## aminated monoclinic HfO2(001), with 3.8 bridging NH2 and 3.8 bridging OH per nm², reaction O-H* + MoF6 → O-MoF5* + HF, 1.06 nm² cell, gas at 10 Pa
transition-state theory on rev-vdW-DF2//r2SCAN+rVV10 results
remark: this method missed its lab check on sticking probabilities; a lower path may exist; includes a surface proton's move; the slab has a lower form
lg(r<sub>net</sub> / s⁻¹) per site, competing pathways excluded, T = 150 °C: 1.3
lg(r<sub>net</sub> / s⁻¹) per site, competing pathways excluded, T = 250 °C: 0.9
lg(r<sub>net</sub> / s⁻¹) per site, competing pathways excluded, T = 350 °C: 0.7
lg(r<sub>net</sub> / s⁻¹) per site, competing pathways excluded, T = 450 °C: 0.6

## OCH<sub>3</sub>-terminated α-cristobalite SiO<sub>2</sub>(101) (4.9 OCH<sub>3</sub>/nm²), RuO4 adsorbed, 1.63 nm² cell
transition-state theory on optB88-vdW//r2SCAN+rVV10 results
remark: not checked against measurements
Arrhenius activation energy of molecular desorption at 250 °C: 0.42 eV
lg(k<sub>des</sub>/s⁻¹), molecular desorption, T = 150 °C: 10.4
lg(k<sub>des</sub>/s⁻¹), molecular desorption, T = 250 °C: 11.4
lg(k<sub>des</sub>/s⁻¹), molecular desorption, T = 350 °C: 12.0
lg(k<sub>des</sub>/s⁻¹), molecular desorption, T = 450 °C: 12.5

## clean Cu(111) surface, TiI4 adsorbed on a full inhibitor layer of butanethiol (bound by BuSH → C4H9S* + ½ H2; 6.1 per nm²), less one molecule per cell,, 1.48 nm² cell
rev-vdW-DF2//r2SCAN+rVV10 results
remark: not checked against measurements
molecular E<sub>ads</sub>, negative for exothermic adsorption: -0.77 eV

## clean Ru(0001) surface, reaction CH3S* + H2O → MeSH + OH* at a full inhibitor layer of methanethiol (bound by MeSH → CH3S* + ½ H2; 6.3 per nm²), 1.57 nm² cell, gas at 10 Pa
transition-state theory on rev-vdW-DF2//r2SCAN+rVV10 results
remark: r2SCAN+rVV10 missed its lab check on layers' densities and losses; a higher saddle may lie on the way; the loss may only thin the layer
lg(r<sub>net</sub> / s⁻¹) per site, competing pathways excluded, T = 150 °C: -13.1
lg(r<sub>net</sub> / s⁻¹) per site, competing pathways excluded, T = 250 °C: -9.5
lg(r<sub>net</sub> / s⁻¹) per site, competing pathways excluded, T = 350 °C: -7.1
lg(r<sub>net</sub> / s⁻¹) per site, competing pathways excluded, T = 450 °C: -5.4

## bare W(110), H2O adsorbed on a full inhibitor layer of benzenethiol (bound by PhSH → C6H5S* + ½ H2; 2.0 per nm²), 1.48 nm² cell
RPBE//r2SCAN+rVV10 results
remark: r2SCAN+rVV10 missed its lab check on layers' densities and losses
molecular E<sub>ads</sub>, negative for exothermic adsorption: 0.09 eV

## OH-terminated amorphous Al<sub>2</sub>O<sub>3</sub> (7.2 OH nm⁻²), (cyclopentadienyl)indium adsorbed on a full inhibitor layer of (dimethylamino)trimethylsilane (bound by SiMe3(NMe2) + H* → SiC3H9* + C2H7N; 2.7 per nm²), less one molecule per cell,, 1.11 nm² cell
ωB97M-V//r2SCAN+rVV10 results
remark: not checked against measurements; one patch of a glass that a learned potential made; the slab has a lower form
molecular E<sub>ads</sub>, negative for exothermic adsorption: -0.99 eV

## amorphous MoO3 with 4.1 OH per nm² (a model of molybdenum's native oxide), MoCl5 adsorbed on a full inhibitor layer of (dimethylamino)trimethylsilane (bound by SiMe3(NMe2) + H* → SiC3H9* + C2H7N; 2.7 per nm²), less one molecule per cell,, 1.46 nm² cell, gas at 10 Pa
transition-state theory on HSE06-D3(BJ)//r2SCAN+rVV10 results
remark: not checked against measurements; one patch of a glass that a learned potential made; with estimated vibrations
log10 of the fractional coverage of physisorbed or chemisorbed intact molecules in equilibrium with the gas at 400 °C, not counting reactions: -4.9

## bare cubic TaN(100), distorted, reaction [C6H6N]* + Ta(NMe2)5 → NMe2* + [C6H6N]Ta(NMe2)4* (Ta(NMe2)5 = pentakis(dimethylamido)tantalum) at a full inhibitor layer of aniline (bound by aniline → C6H6N* + ½ H2; 3.9 per nm²), less one molecule per cell,, 1.54 nm² cell, gas at 10 Pa
transition-state theory on r2SCAN+rVV10 results
remark: not checked against measurements; from a constrained structure, not a true saddle; its electronic state is in doubt; the ideal slab's distortion is peculiar to this cell; with estimated vibrations
log10 of the frequency factor for reaction of the adsorbed molecule in s⁻¹ at 250 °C: 10.2
log10 of the forward rate constant from the adsorbed state (s⁻¹) at 250 °C: -47.6

## amorphous WO<sub>3</sub> with an OH density of 4.1 nm⁻², as a model of native W oxide, MoCl5 adsorbed on a full inhibitor layer of 3-hexyne (bound by hexyne + H* → C6H11*; 2.7 per nm²), 1.46 nm² cell
optB88-vdW//r2SCAN+rVV10 results
remark: not checked against measurements; one patch of a glass that a learned potential made
molecular E<sub>ads</sub>, negative for exothermic adsorption: -0.96 eV

## clean (100)-oriented TiN surface, reaction [C3H4F3S]* + Ru(tmm)(CO)3 → [C3H4F3S]Ru(tmm)(CO)2* + CO (Ru(tmm)(CO)3 = tricarbonyl(trimethylenemethane)ruthenium) at a full inhibitor layer of CF3C2H4SH (bound by CF3C2H4SH → C3H4SF3* + ½ H2; 5.6 per nm²), less one molecule per cell,, 1.78 nm² cell
rev-vdW-DF2//r2SCAN+rVV10 results
remark: not checked against measurements; from a constrained structure, not a true saddle
energy of the transition state with respect to the separated reactants: 4.33 eV

## clean (100)-oriented TiC surface, reaction Hf(NMe2)4 → C8H23HfN4* + H* (by C-H scission; Hf(NMe2)4 = tetrakis(dimethylamido)hafnium) at a full inhibitor layer of butanethiol (bound by BuSH → C4H9S* + H*; 2.5 per nm²), 1.21 nm² cell, gas at 10 Pa
transition-state theory on r2SCAN+rVV10 results
remark: not checked against measurements; an unconfirmed saddle; with estimated vibrations
log10 of the frequency factor for reaction of the adsorbed molecule in s⁻¹ at 250 °C: 9.7
log10 of the forward rate constant from the adsorbed state (s⁻¹) at 250 °C: 0.7

## clean Mo(110) surface, reaction Ta(NtBu)(NMe2)3 → Ta(NtBu)(NMe2)2* + NMe2* (Ta(NtBu)(NMe2)3 = (tert-butylimido)tris(dimethylamido)tantalum) at a full inhibitor layer of (dimethylamino)trimethylsilane (bound by SiMe3(NMe2) → SiC5H14N* + ½ H2; 2.0 per nm²), 1.54 nm² cell
optB88-vdW//r2SCAN+rVV10 results
remark: not checked against measurements; the inhibitors move aside, over an unknown barrier
ΔE<sub>r</sub> for forming the adsorbed products from the non-interacting reactants: 1.08 eV

## bare WC(0001), ending in W, reaction Ru(tmm)(CO)3 → C7H5O3Ru* + H* (by C-H scission; Ru(tmm)(CO)3 = tricarbonyl(trimethylenemethane)ruthenium), 0.88 nm² cell, gas at 10 Pa
transition-state theory on optB88-vdW//r2SCAN+rVV10 results
remark: r2SCAN+rVV10 missed its lab check on sticking probabilities; the adsorbed molecule has a nearly broken bond; with estimated vibrations
lg(r<sub>net</sub> / s⁻¹) per site, competing pathways excluded, T = 150 °C: 4.2
lg(r<sub>net</sub> / s⁻¹) per site, competing pathways excluded, T = 250 °C: 4.2
lg(r<sub>net</sub> / s⁻¹) per site, competing pathways excluded, T = 350 °C: 4.1
lg(r<sub>net</sub> / s⁻¹) per site, competing pathways excluded, T = 450 °C: 4.1

## clean Co(0001) surface, reaction Mo(NtBu)2(NMe2)2 → Mo(NtBu)2(NMe2)* + NMe2* (Mo(NtBu)2(NMe2)2 = bis(tert-butylimido)bis(dimethylamido)molybdenum), 1.47 nm² cell
optB88-vdW//r2SCAN+rVV10 results
remark: r2SCAN+rVV10 missed its lab check on barriers; from a constrained structure, not a true saddle
E<sub>a</sub> from the adsorbed state: 0.15 eV
energy of the transition state with respect to the separated reactants: -2.18 eV

## Si(100)-(2×1), with one NH2 and one H on each dimer, and every NH2 on the same side of the row, bis(cyclopentadienyl)ruthenium adsorbed, 1.18 nm² cell
transition-state theory on optB88-vdW//r2SCAN+rVV10 results
remark: not checked against measurements
Arrhenius activation energy of molecular desorption at 250 °C: 0.66 eV
lg(k<sub>des</sub>/s⁻¹), molecular desorption, T = 150 °C: 8.6
lg(k<sub>des</sub>/s⁻¹), molecular desorption, T = 250 °C: 10.1
lg(k<sub>des</sub>/s⁻¹), molecular desorption, T = 350 °C: 11.1
lg(k<sub>des</sub>/s⁻¹), molecular desorption, T = 450 °C: 11.8

## wurtzite CoO(0001) with 5.7 bridging OH per nm² (a model of native cobalt oxide), reaction O-H* + MoO2Cl2 → O-MoO2Cl* + HCl at a full inhibitor layer of 3-hexyne (bound by hexyne + H* → C6H11*; 2.8 per nm²), less one molecule per cell,, 1.40 nm² cell
r2SCAN+rVV10 results
remark: not checked against measurements
energy of the transition state with respect to the separated reactants: -1.48 eV
E<sub>a</sub> from the adsorbed state: 0.73 eV
inhibitor-induced shift in transition-state energy (inhibited minus uninhibited surface, each at its best site): 0.16 eV